Simulation summary

crystal & space group & system & functional & remark & result \\
\hline
Zr$_4$Hf$_4$CN$_7$ & #8 & neutral Zr vacancy defect (site 2 of 4), 48-atom supercell, elemental reference states & MACE-MPA-0 (machine-learned potential) & - & formation energy 2.56 eV \\
GaInNSb & #31 & Si at the N position, 1 in every 8 substituted & r2SCAN-L & - & electronic DOS in a window of about ±0.4 eV centered on the Fermi energy 0.112 states/eV per atom \\
Ga$_2$Ag$_2$S$_3$Te & #5 & Ge at the Ga position, 1 in every 8 substituted & PET-OMat-S (machine-learned potential) & - & energy of substitution 1.49 eV \\
HgSr$_2$AsSb(100) & #36 & 6.9 Å slab & HSE06 & - & ionisation energy 4.29 eV \\
Sc2ZnAl3 & P63/mmc & Cu substituting for Zn, 1 in 6 & SG4 & doubtful: it includes the strain energy of another functional's geometry & energy of substitution -0.10 eV \\
Mo$_4$W$_2$TaTi$_2$(001) & #12 & 6.7 Å slab & EV93 & - & electronic DOS in a window of about ±0.2 eV centered on the Fermi energy 1.107 states/eV per atom \\
Fe$_4$YAs$_2$ & #136 & - & r2SCAN & - & electronic DOS in a window of about ±0.4 eV centered on the Fermi energy 0.471 states/eV per atom; spin polarisation near the Fermi level -57.28 %; maximum local spin moment 2.811 μB \\
AuIrTi(100) & #12 & 17.4 Å slab & r2SCAN+SOC & - & electronic DOS in a window of about ±0.2 eV centered on the Fermi energy 0.702 states/eV per atom \\
ZnNi$_3$Sc$_2$ & #194 & - & HSE12s & - & electronic DOS in a window of about ±0.4 eV centered on the Fermi energy 0.469 states/eV per atom \\
Al4Co4Ni4CuAg3 & Immm & - & r2SCAN & doubtful: it includes the strain energy of another functional's geometry & formation energy from the elements -0.05 eV/atom \\
Zn$_2$Hg$_3$CdS$_6$ & #156 & Al at the Zn position (site 1 of 2), 12.5% Al-doped & HSE06 & - & calculated largest E$_g$ near the Fermi energy 1.000 eV; calculated HOMO-LUMO energy gap ΔE$_{HL}$ 0.000 eV \\
Cs$_2$Sb & #62 & neutral Sb vacancy defect (11-fold site), simulation box of 48 atoms & r2SCAN & - & net μ$_{spin}$ per cell 0.990 μB \\
K2PbCr2O8 & R-3m & neutral O vacancy (site 1 of 2), 26-atom cell & r2SCAN & doubtful & maximum local spin moment 1.554 μB \\
Al₃GaTeSeS₂ & Pm & - & PBEsol & doubtful & V/N 25.8 Å3/atom \\
Cu$_4$Ca$_3$Si$_2$ & #12 & - & PET-OMat-S (machine-learned potential) & - & formation energy from the elements -0.28 eV/atom \\
HfNb3C4 & Cmmm & Ta substituting for Nb (site 1 of 2), 1 in 12 & r2SCAN+D3(BJ) & - & electronic DOS in a window of about ±0.4 eV centered on the Fermi energy 0.313 states/eV per atom \\
A15 Ti3Ir & Pm-3n & Mg substituting for Ir, 1 in 8 & PBEsol & - & energy of substitution 3.20 eV \\
Ca$_3$Na$_6$Ge$_3$Se$_2$Br$_{16}$ & #1 & near configuration & PET-OMat-S (machine-learned potential) & - & binding energy E$_b$ of the defect pair (negative for attraction) -0.651 eV \\
TlGeI$_3$(010) & #62 & 8.6 Å slab & sX-LDA & - & calculated E$_g$ 2.72 eV \\
HfZrCS & P-3m1 & neutral S-on-C antisite (next to 6 Zr), 32-atom cell & r2SCAN & - & electronic DOS in a window of about ±0.4 eV centered on the Fermi energy 0.264 states/eV per atom \\
ZrS$_2$Br$_2$ & - & two-dimensional (2D) nanosheet & HSE06 & - & ionisation energy 6.83 eV \\
Ga$_4$Nb$_2$Ti & #139 & neutral Ga vacancy defect, 28-atom supercell, elemental reference states & PBEsol & - & formation energy 2.73 eV \\
RhNiKCl$_6$ & #149 & neutral Cl self-interstitial, simulation box of 27 atoms & HSE06 & - & calculated largest E$_g$ near the Fermi energy 2.074 eV; calculated HOMO-LUMO energy gap ΔE$_{HL}$ 1.231 eV; net μ$_{spin}$ per cell 7 μB; maximum local spin moment 1.662 μB \\
HfNi2Te3 & C2/m & (001) surface, 14.2 Å film & r2SCAN & - & electronic DOS in a window of about ±0.2 eV centered on the Fermi energy 0.848 states/eV per atom \\
MgHgTe2 & Pmn21 & - & HISS+SOC & - & calculated E$_g$ 1.39 eV \\
MnTiO$_4$ & #66 & neutral O vacancy defect (next to 1 Mn and 2 Ti), simulation box of 36 atoms & PBEsol & - & net μ$_{spin}$ per cell 18 μB; maximum local spin moment 2.990 μB \\
Au3O4 & P21/c & (010) surface, 13.6 Å film & r2SCAN-L & doubtful: it includes the strain energy of another functional's geometry & surface formation energy 0.85 J/m^2 \\
NiCo(001) & #62 & 9.9 Å slab & AM05 & doubtful: it includes the strain energy of another functional's geometry & surface formation energy 3.20 J/m^2 \\
Fe3PtNi4 & Cmmm & - & PBEsol & - & electronic DOS in a window of about ±0.4 eV centered on the Fermi energy 0.836 states/eV per atom; spin polarisation near the Fermi level -47.73 %; arithmetic mean of the Voigt and Reuss shear moduli 96.99 GPa; Young's modulus (Voigt–Reuss–Hill average) 254.2 GPa; Γ-point frequency of the computational cell's topmost phonon branch 273.9 1/cm; maximum local spin moment 2.814 μB \\
tetragonal TiMg$_2$O$_4$ & - & Fe at the Ti position, 1 in every 4 substituted & r2SCAN & - & cell parameter a 5.945 Å; c lattice constant 8.357 Å; doped-site bond distance d$_{avg}$, averaged over the 6 nearest neighbours 1.913 Å; per-atom volume change ΔV/V$_0$ -1.393 % \\
Zr$_2$Hf$_3$S$_6$Se$_4$ & #156 & Sc at the Zr position (next to 6 S), 1 in every 6 substituted & r2SCAN+D3(BJ) & doubtful & net μ$_{spin}$ per cell 0.162 μB; maximum local spin moment 0.018 μB \\
K2Se5 & C2/m & (010) surface, 12.4 Å film & HSE12s & - & electron affinity 3.26 eV \\